{"formula": "bare (100)-oriented MgO surface", "case": "ordered monolayer of the sulfonic acid C10H5F17O3S (R-SO3H → RSO3* + H*, R = 1H,1H,2H,2H-perfluorodecyl, H* on a surface anion), 3.25 molecules per nm², 2 per cell", "xc": "r2SCAN+rVV10 on rev-vdW-DF2 geometries", "remark": "this kind of calculation missed its lab check; such changes were mostly too negative", "change in work function after coating, taken as the vacuum-level step with band bending neglected [eV]": 1.73}
{"formula": "clean rhodium (111) surface", "case": "ordered monolayer of the carboxylic acid C12H22O2 (R-COOH → RCOO* + ½ H2, R = undec-10-enyl), 5.36 molecules per nm², 1 per cell", "xc": "r2SCAN+rVV10 on rev-vdW-DF2 geometries", "remark": "this kind of calculation missed its lab check; such changes were mostly too negative", "ΔΦ [eV]": -1.31}
{"formula": "hydroxylated m-ZrO2 (-111) facet with 4.5 bridging OH groups per nm²", "case": "ordered monolayer of the silanetriol C12H28O3Si (O-H* + R-Si(OH)3 → O-Si(OH)2R* + H2O, R = dodecyl), 4.51 molecules per nm², 2 per cell", "xc": "optB88-vdW on rev-vdW-DF2 geometries", "remark": "this kind of calculation missed its lab check; such changes were mostly too negative; the silanes aren't cross-linked; includes a rearrangement of the surface", "change in work function after coating, taken as the vacuum-level step with band bending neglected [eV]": 0.75}
{"formula": "4H-SiC(0001) slab whose top Si atoms each carry one OH", "case": "ordered monolayer of the aminosilane C10H17NSi (O-H* + R-SiMe2(NMe2) → O-SiMe2R* + HNMe2, R = phenyl), 2.44 molecules per nm², 1 per cell", "xc": "BEEF-vdW on rev-vdW-DF2 geometries", "remark": "this kind of calculation missed its lab check; on the hexagonally stacked one of this polytype's two terraces; such changes were mostly too negative; the uncoated slab has two close forms, which differ in work function", "change in work function after coating, taken as the vacuum-level step with band bending neglected [eV]": -0.16}
{"formula": "clean niobium (110) surface", "case": "ordered monolayer of the carboxylic acid C5H10O2 (R-COOH → RCOO* + ½ H2, R = butyl), 3.72 molecules per nm², 2 per cell", "xc": "BEEF-vdW on rev-vdW-DF2 geometries", "remark": "this kind of calculation missed its lab check; such changes were mostly too negative; a carboxylate has bent over, and binds through its carbon too", "ΔΦ [eV]": -0.90}
{"formula": "clean tungsten (110) surface", "case": "ordered monolayer of the amine C6H7N (R-NH2 → RNH2*, R = phenyl), 3.54 molecules per nm², 1 per cell", "xc": "BEEF-vdW on rev-vdW-DF2 geometries", "remark": "this kind of calculation missed its lab check; such changes were mostly too negative; a ring has leant over, and binds through its carbons", "ΔΦ [eV]": -1.83}
{"formula": "adsorbate-free anatase TiO2(101)", "case": "ordered monolayer of the carboxylic acid C7HF5O2 (R-COOH → RCOO* + H*, R = pentafluorophenyl, H* on a surface anion), 2.07 molecules per nm², 2 per cell", "xc": "optB88-vdW on rev-vdW-DF2 geometries", "remark": "this kind of calculation missed its lab check; such changes were mostly too negative", "change in work function after coating, taken as the vacuum-level step with band bending neglected [eV]": -0.57}
{"formula": "bare β-Mo2N(001)", "case": "ordered monolayer of the amine C4H11N (R-NH2 → RNH2*, R = butyl), 3.69 molecules per nm², 2 per cell", "xc": "rev-vdW-DF2", "remark": "this kind of calculation missed its lab check; r2SCAN+rVV10's magnetism here may be an artefact; such changes were mostly too negative", "ΔΦ [eV]": -2.08}
{"formula": "bare wurtzite ZnO(10-10)", "case": "ordered monolayer of the amine C4H11N (R-NH2 → RNH2*, R = butyl), 3.98 molecules per nm², 2 per cell", "xc": "optB88-vdW on rev-vdW-DF2 geometries", "remark": "this kind of calculation missed its lab check; such changes were mostly too negative", "change in work function after coating, taken as the vacuum-level step with band bending neglected [eV]": -2.47}
{"formula": "bare (10-10)-oriented AlN surface", "case": "ordered monolayer of the thiol C11H22S (R-SH → RS* + H*, R = undec-10-enyl, H* on a surface anion), 2.59 molecules per nm², 2 per cell", "xc": "optB88-vdW on rev-vdW-DF2 geometries", "remark": "this kind of calculation missed its lab check; such changes were mostly too negative", "change in work function after coating, taken as the vacuum-level step with band bending neglected [eV]": -0.57}
{"formula": "clean aluminum (111) surface", "case": "ordered monolayer of the carboxylic acid C11H5F17O2 (R-COOH → RCOO* + ½ H2, R = 1H,1H,2H,2H-perfluorodecyl), 3.63 molecules per nm², 1 per cell", "xc": "BEEF-vdW on rev-vdW-DF2 geometries", "remark": "this kind of calculation missed its lab check; such changes were mostly too negative; a thicker slab binds a little more weakly", "ΔΦ [eV]": 0.55}
{"formula": "clean nickel (111) surface", "case": "ordered monolayer of the alkyne C20H38 (R-C≡CH → RCC* + ½ H2, R = octadecyl), 3.85 molecules per nm², 1 per cell", "xc": "BEEF-vdW on rev-vdW-DF2 geometries", "remark": "this kind of calculation missed its lab check; such changes were mostly too negative", "ΔΦ [eV]": -1.24}
{"formula": "clean palladium (111) surface", "case": "ordered monolayer of the amine C8H19N (R-NH2 → RNH2*, R = octyl), 4.36 molecules per nm², 2 per cell", "xc": "r2SCAN+rVV10 on rev-vdW-DF2 geometries", "remark": "this kind of calculation missed its lab check; r2SCAN+rVV10's magnetism here may be an artefact; such changes were mostly too negative", "ΔΦ [eV]": -2.93}
{"formula": "uncovered (110) surface of SnO2 with the rutile structure", "case": "ordered monolayer of the sulfonic acid C18H38O3S (R-SO3H → RSO3* + H*, R = octadecyl, H* on a surface anion), 3.11 molecules per nm², 2 per cell", "xc": "optB88-vdW on rev-vdW-DF2 geometries", "remark": "this kind of calculation missed its lab check; sensitive to the slab's thickness; such changes were mostly too negative", "change in work function after coating, taken as the vacuum-level step with band bending neglected [eV]": -1.26}
{"formula": "clean tantalum (110) surface", "case": "ordered monolayer of the thiol C11H24OS (R-SH → RS* + ½ H2, R = 11-hydroxyundecyl), 4.35 molecules per nm², 1 per cell", "xc": "optB88-vdW on rev-vdW-DF2 geometries", "remark": "this kind of calculation missed its lab check; such changes were mostly too negative; noisy by about 0.05 eV; its size may be too small, as electrons may leak into the layer", "ΔΦ [eV]": -3.19}
{"formula": "clean ruthenium (0001) surface", "case": "ordered monolayer of the carboxylic acid C12H22O2 (R-COOH → RCOO* + ½ H2, R = undec-10-enyl), 5.29 molecules per nm², 1 per cell", "xc": "r2SCAN+rVV10 on rev-vdW-DF2 geometries", "remark": "this kind of calculation missed its lab check; such changes were mostly too negative", "ΔΦ [eV]": -1.51}
{"formula": "bare (001) face of tetragonal W2N adopting the β-Mo2N structure", "case": "ordered monolayer of the thiol C8H18S (R-SH → RS* + ½ H2, R = octyl), 3.64 molecules per nm², 2 per cell", "xc": "optB88-vdW on rev-vdW-DF2 geometries", "remark": "this kind of calculation missed its lab check; such changes were mostly too negative; noisy by about 0.05 eV", "ΔΦ [eV]": -0.83}
{"formula": "bare tetragonal SrTiO3(001), TiO2-ended", "case": "ordered monolayer of the carboxylic acid C7H6O2 (R-COOH → RCOO* + H*, R = phenyl, H* on a surface anion), 4.95 molecules per nm², 3 per cell", "xc": "optB88-vdW on rev-vdW-DF2 geometries", "remark": "this kind of calculation missed its lab check; such changes were mostly too negative", "change in work function after coating, taken as the vacuum-level step with band bending neglected [eV]": -1.13}
{"formula": "clean copper (111) surface", "case": "ordered monolayer of the carboxylic acid C8H8O2 (R-COOH → RCOO* + ½ H2, R = benzyl), 5.21 molecules per nm², 2 per cell", "xc": "r2SCAN+rVV10 on rev-vdW-DF2 geometries", "remark": "this kind of calculation missed its lab check; such changes were mostly too negative", "ΔΦ [eV]": -0.87}
{"formula": "clean platinum (111) surface", "case": "ordered monolayer of the alkyne C6H10 (R-C≡CH → RCC* + ½ H2, R = butyl), 4.28 molecules per nm², 2 per cell", "xc": "BEEF-vdW on rev-vdW-DF2 geometries", "remark": "this kind of calculation missed its lab check; such changes were mostly too negative; includes a rearrangement of the surface", "ΔΦ [eV]": -2.05}
{"formula": "clean cobalt (0001) surface", "case": "ordered monolayer of the carboxylic acid C8H8O2 (R-COOH → RCOO* + ½ H2, R = benzyl), 4.76 molecules per nm², 2 per cell", "xc": "optB88-vdW on rev-vdW-DF2 geometries", "remark": "this kind of calculation missed its lab check; such changes were mostly too negative; noisy by about 0.05 eV", "ΔΦ [eV]": -1.29}
{"formula": "bare (10-10)-oriented GaN surface", "case": "ordered monolayer of the carboxylic acid C8H8O2 (R-COOH → RCOO* + H*, R = benzyl, H* on a surface anion), 4.06 molecules per nm², 2 per cell", "xc": "BEEF-vdW on rev-vdW-DF2 geometries", "remark": "this kind of calculation missed its lab check; such changes were mostly too negative", "change in work function after coating, taken as the vacuum-level step with band bending neglected [eV]": -0.67}
{"formula": "clean β-Ga2O3 (010) surface", "case": "ordered monolayer of the amine C6H7N (R-NH2 → RNH2*, R = phenyl), 2.91 molecules per nm², 2 per cell", "xc": "BEEF-vdW on rev-vdW-DF2 geometries", "remark": "this kind of calculation missed its lab check; such changes were mostly too negative", "change in work function after coating, taken as the vacuum-level step with band bending neglected [eV]": -1.46}
{"formula": "clean iridium (111) surface", "case": "ordered monolayer of the phosphonic acid C6H6F9O3P (R-PO(OH)2 → RPO3H* + ½ H2, R = 1H,1H,2H,2H-perfluorohexyl), 3.14 molecules per nm², 2 per cell", "xc": "r2SCAN+rVV10 on rev-vdW-DF2 geometries", "remark": "this kind of calculation missed its lab check; such changes were mostly too negative", "ΔΦ [eV]": -0.31}
{"formula": "bare WC(0001), ending in W", "case": "ordered monolayer of the thiol C10H5F17S (R-SH → RS* + ½ H2, R = 1H,1H,2H,2H-perfluorodecyl), 2.73 molecules per nm², 1 per cell", "xc": "r2SCAN+rVV10 on rev-vdW-DF2 geometries", "remark": "this kind of calculation missed its lab check; such changes were mostly too negative", "ΔΦ [eV]": -1.62}
{"formula": "clean (001) surface of monoclinic HfO2", "case": "ordered monolayer of the thiol C11H22S (R-SH → RS* + H*, R = undec-10-enyl, H* on a surface anion), 2.53 molecules per nm², 2 per cell", "xc": "optB88-vdW on rev-vdW-DF2 geometries", "remark": "this kind of calculation missed its lab check; such changes were mostly too negative; the surface may rebuild to a lower form; includes a rearrangement of the surface", "change in work function after coating, taken as the vacuum-level step with band bending neglected [eV]": -0.47}
{"formula": "clean titanium (0001) surface", "case": "ordered monolayer of the amine C10H6F17N (R-NH2 → RNH2*, R = 1H,1H,2H,2H-perfluorodecyl), 2.69 molecules per nm², 1 per cell", "xc": "optB88-vdW on rev-vdW-DF2 geometries", "remark": "this kind of calculation missed its lab check; r2SCAN+rVV10's magnetism here may be an artefact; such changes were mostly too negative; noisy by about 0.05 eV; without spin, though the layer may be magnetic", "ΔΦ [eV]": -1.10}
{"formula": "bare Cu2O(111)", "case": "ordered monolayer of the carboxylic acid C12H25NO2 (R-COOH → RCOO* + H*, R = 11-aminoundecyl, H* on a surface anion), 4.84 molecules per nm², 3 per cell", "xc": "optB88-vdW on rev-vdW-DF2 geometries", "remark": "this kind of calculation missed its lab check; such changes were mostly too negative; a non-stoichiometric surface may be more stable; not every molecule is bonded to the surface; protons moved, so the layer isn't quite the equation's product; includes a rearrangement of the surface", "change in work function after coating, taken as the vacuum-level step with band bending neglected [eV]": -2.36}
{"formula": "clean silver (111) surface", "case": "ordered monolayer of the amine C10H6F17N (R-NH2 → RNH2*, R = 1H,1H,2H,2H-perfluorodecyl), 3.47 molecules per nm², 1 per cell", "xc": "BEEF-vdW on rev-vdW-DF2 geometries", "remark": "this kind of calculation missed its lab check; such changes were mostly too negative", "ΔΦ [eV]": -1.05}
{"formula": "α-quartz SiO2(0001) surface with a geminal silanol density of 9.7 nm⁻²", "case": "ordered monolayer of the aminosilane C15H36N2Si (O-H* + R-SiMe2(NMe2) → O-SiMe2R* + HNMe2, R = 11-aminoundecyl), 3.25 molecules per nm², 2 per cell", "xc": "r2SCAN+rVV10 on rev-vdW-DF2 geometries", "remark": "this kind of calculation missed its lab check; such changes were mostly too negative", "change in work function after coating, taken as the vacuum-level step with band bending neglected [eV]": -0.93}
{"formula": "bare hexagonal La2O3(0001)", "case": "ordered monolayer of the alcohol C8H18O (R-OH → RO* + H*, R = octyl, H* on a surface anion), 2.99 molecules per nm², 2 per cell", "xc": "r2SCAN+rVV10 on rev-vdW-DF2 geometries", "remark": "this kind of calculation missed its lab check; such changes were mostly too negative; includes a rearrangement of the surface", "change in work function after coating, taken as the vacuum-level step with band bending neglected [eV]": -1.06}
{"formula": "bare (110)-oriented NiAl surface", "case": "ordered monolayer of the carboxylic acid C5H10O2 (R-COOH → RCOO* + ½ H2, R = butyl), 4.33 molecules per nm², 1 per cell", "xc": "rev-vdW-DF2", "remark": "this kind of calculation missed its lab check; such changes were mostly too negative", "ΔΦ [eV]": -1.85}